| formula | space group | method | remark | incompressibility [GPa] |
|---|---|---|---|---|
| Ga2GeSe | I-42d | PBEsol | - | 57 |
| Cd2SnSiAs4 | I-42m | MACE-MPA-0 (machine-learned potential) | - | 54 |
| La2Ti4PdRh3 | Amm2 | PBEsol | doubtful: it relaxed to a cell whose proportions differ from the given one's by over 8% | 120 |
| HfZr2Pd | P4/mmm | SevenNet-0 (machine-learned potential) | - | 128 |